Calculated properties

We ran LDA on FeB2 (iron diboride) (Pmmn) and found that its N(E) within ~0.4 eV of E_F is 0.358 states/eV per atom.
We ran optPBE-vdW on Ge1 La4 P1 Te2 (P2/m) and found that its N(E) within ~0.4 eV of E_F is 0.370 states/eV per atom.